Calculated properties

compound & symmetry & case & functional & remark & E_surf [J m-2] \\
\hline
CuCrO4 & Pnma & (011) surface & r2SCAN+U+rVV10 & - & 0.6 \\
(201)-oriented B20 manganese monogermanide surface & - & - & DFT-r2SCAN & - & 1.0 \\
(10-11)-oriented BiInTeO6 surface & P312 & - & r2SCAN+rVV10 & may be polar & 1.2 \\
(110)-oriented CdGa2Al2SiSb6 surface & I-42d & - & r2SCAN+rVV10 & - & 0.7 \\
MgPt3In5Te & Fmm2 & (001) surface & DFT-PBEsol & - & 0.8 \\
Hg2Zn2TeSe3 & C2 & (20-1) surface & r2SCAN+rVV10 & - & 0.4 \\
(211)-oriented BiFeO4 surface & I41md & - & r2SCAN+U+rVV10 & - & 1.3 \\
(10-14)-oriented potassium lanthanum sulfide surface & R-3m & - & r2SCAN+rVV10 & - & 0.5 \\